First-principles data

At the r2SCAN on r2SCAN+rVV10 geometries level, a Si atom (in C2H7NSi; bonded to H and N, and to O and Ir of the surface) of reacted SiH3(NMe2) (split into C2H7NSi (on Ir and O), H (on Ir) and OH (with O from the slab, with no bond to the surface)) on Ir(111)-(2×2) with 0.25 ML of O in fcc sites (0.98 nm⁻² coverage) (remark: other products may be lower) shows a Bader effective charge of silicon in the ground state of 2.67 e, a Bader charge of Si with the core hole (hole charge included) of 1.92 e and a Bader electron gain ΔN of the adsorbate in response to core ionization (overestimates the transferred charge) of 1.33.

At the r2SCAN on r2SCAN+rVV10 geometries level, a surface Si atom (bonded to 3 N, and to F of the adsorbate; 0.2 Å below the adsorbate-free surface's top heavy atom) beside reacted hexafluorobutadiene (split into C2F3 (on N and Si), C2F2 (on N and Si) and F (on Si)) on β-Si3N4 (0001) surface without adsorbates (0.67 nm⁻² coverage) (remark: the surface is metastable, as it has a lower form; other products may be lower) shows a Bader effective charge of silicon in the ground state of 3.13 e and a Bader charge of Si with the core hole (hole charge included) of 3.16 e.

According to r2SCAN meta-GGA, cleavage through a sheet of Si on Ta sites in the (10-10) plane of TaN in P-6m2 (WC-type structure, 2.95 Si per nm² or 1 per 4 primitive cells of the plane, neutral cell, cut between atomic planes 1.70 Å apart, with N outermost on one side and Ta on the other, with Si on the relaxed surface after cleaving, on the side cut with Ta outermost) (remark: r2SCAN probably overstates the clean faces' magnetism) has a QTAIM atomic charge q(Si) of 1.77 e, a minimum Si-N distance of 2.022 Å and a z(Si) − z(topmost host atom) of -0.51 Å.

At the r2SCAN on r2SCAN+rVV10 geometries level, a Si atom (in a molecule with no bond to the surface; bonded to N and 3 C) of intact adsorbed trimethyl(pyrrolidino)silane on hydroxylated α-Al2O3(0001), with 15.3 bridging OH per nm² (coverage 0.73 per nm²) shows a Bader effective charge of silicon in the ground state of 2.87 e, a Bader charge of Si with the core hole (hole charge included) of 2.13 e and a Bader electron gain ΔN of the adsorbate in response to core ionization (overestimates the transferred charge) of 0.06.

At the r2SCAN meta-GGA level, a pair made of the H interstitial and Hf-site Ti (H_i–Ti_Hf) in zircon-type HfSiO4 (defect charge of +1) shows a Bader charge on a single Si atom at 2.9 Å from the defect centre of 3.18 e, a Bader charge of one O atom 2.9 Å from the defect center (lower value of the 2 types at that distance) of -1.50 e, a Bader charge of one O atom 2.9 Å from the defect center (higher value of the 2 types at that distance) of -1.39 e, a Bader charge on a single O atom at 3.0 Å from the defect centre of -1.43 e, a Bader charge on a single Hf atom at 3.2 Å from the defect centre of 2.73 e and a Bader charge on a single O atom at 3.2 Å from the defect centre of -1.48 e.

According to r2SCAN on r2SCAN+rVV10 geometries, a Si atom (bonded to 2 H, and to 2 O and 2 Hf of the surface) of intact adsorbed SiH2 on amorphous HfO2 surface at a coverage of 6.7 OH per nm² (0.84 nm⁻² coverage) (remark: one small patch, and a learned potential made the glass; at best metastable, as a reacted form is lower; a bond of the surface opens) has a Bader effective charge of silicon in the ground state of 1.97 e, a Bader charge of Si with the core hole (hole charge included) of 1.51 e and a Bader electron gain ΔN of the adsorbate in response to core ionization (overestimates the transferred charge) of 0.78.

At the r2SCAN meta-GGA level, a pair made of Si-site Sc and C-site B (Sc_Si–B_C) in 4H-SiC (4H polytype, charge 0, on the C site with 4 Si at 1.88 to 1.90 Å and the Si site with 4 C at 1.88 to 1.89 Å, atom: Si with 3 C at 1.86 to 1.91 Å and 1 B at 1.91 Å, 1.9 Å from the defect) shows a ground-state partial charge on silicon from Bader analysis of 2.60 e and a shift in the QTAIM atomic charge of Si from its value in the defect-free crystal of -0.14 e.

At the r2SCAN on r2SCAN+rVV10 geometries level, a surface Si atom (bonded to 4 Ni and Si, and to N of the adsorbate; 0.2 Å above the adsorbate-free surface's top heavy atom) beside intact adsorbed Ta(NMe2)5 on clean NiSi(010) (Pnma setting, b the shortest axis) (0.44 nm⁻² coverage) (remark: the thin slab distorts; the surface is metastable, as it has a lower form; at best metastable, as a reacted form is lower) shows a Bader effective charge of silicon in the ground state of 0.72 e and a Bader charge of Si with the core hole (hole charge included) of 0.03 e.

According to r2SCAN on r2SCAN+rVV10 geometries, a Si atom (bonded to H and 3 Cl, and to O of the surface) of intact adsorbed SiHCl3 on bare MgO(100) (coverage 0.71 per nm²) (remark: a bond of the surface opens) has a Bader effective charge of silicon in the ground state of 2.85 e, a Bader charge of Si with the core hole (hole charge included) of 2.24 e and a Bader electron gain ΔN of the adsorbate in response to core ionization (overestimates the transferred charge) of 0.29.

At the r2SCAN meta-GGA level, Si migration by the vacancy mechanism in RhAl in Pm-3m (on Al's site, paired with a vacancy of Al) shows a Q_B(Si, TS) from Bader charge analysis of 0.70 e, a local magnetic moment on Si in the transition state of 0 μ_B, a defect relaxation volume in the saddle-point configuration of -0.8 Å3, a nearest silicon-rhodium distance at the transition state of 2.50 Å and a nearest silicon-aluminum distance at the transition state of 2.97 Å.

According to r2SCAN on r2SCAN+rVV10 geometries, a Si atom (in C4H12N2Si; bonded to 2 N, and to 2 O of the surface) of reacted SiH(NMe2)3 (split into C4H12N2Si (on Ga and O), H (on Ga) and C2H6N (on Ga)) on β-Ga2O3 (010) surface without adsorbates (0.73 nm⁻² coverage) (remark: the surface is metastable, as it has a lower form; other products may be lower) has a Bader effective charge of silicon in the ground state of 3.11 e, a Bader charge of Si with the core hole (hole charge included) of 3.15 e and a Bader electron gain ΔN of the adsorbate in response to core ionization (overestimates the transferred charge) of 0.43.

According to r2SCAN on r2SCAN+rVV10 geometries, a Si atom (in C3H9Si; bonded to 3 C, and to O of the surface) of reacted SiMe3Cl (split into C3H9Si (on O and Y) and Cl (on Y)) on (111)-oriented bixbyite Y2O3 with a bare surface (0.52 nm⁻² coverage) (remark: other products may be lower) has a Bader effective charge of silicon in the ground state of 2.90 e, a Bader charge of Si with the core hole (hole charge included) of 2.23 e and a Bader electron gain ΔN of the adsorbate in response to core ionization (overestimates the transferred charge) of 0.25.

According to r2SCAN on r2SCAN+rVV10 geometries, a Si atom (in C8H21N2Si; bonded to 2 H and 2 N, and to 2 W of the surface) of reacted SiH2(NEt2)2 (split into C8H21N2Si (on W) and H (on W)) on uncovered (110) face of tungsten (0.67 nm⁻² coverage) (remark: other products may be lower) has a Bader effective charge of silicon in the ground state of 2.06 e, a Bader charge of Si with the core hole (hole charge included) of 1.30 e and a Bader electron gain ΔN of the adsorbate in response to core ionization (overestimates the transferred charge) of 0.94.

According to r2SCAN on r2SCAN+rVV10 geometries, a surface Si atom (bonded to O and 2 C, and to O of the adsorbate; 1.4 Å below the adsorbate-free surface's top heavy atom) beside reacted SO2 (turned into CH3O2S (with CH3 from the slab, on Si)) on TMS-functionalized α-cristobalite SiO2(101) with 2.4 O-TMS and 2.4 OH per nm² (0.61 nm⁻² coverage) (remark: one of several forms of this termination; other products may be lower) has a Bader effective charge of silicon in the ground state of 2.99 e and a Bader charge of Si with the core hole (hole charge included) of 2.53 e.

According to r2SCAN on r2SCAN+rVV10 geometries, a surface Si atom (bonded to H and 3 Si; 0.8 Å below the adsorbate-free surface's top heavy atom) beside reacted Br2 (split into 2 × Br (on Si)) on Si(111), with one H on each top Si atom (coverage 0.87 per nm²) (remark: other products may be lower) has a Bader effective charge of silicon in the ground state of 0.53 e and a Bader charge of Si with the core hole (hole charge included) of -0.83 e.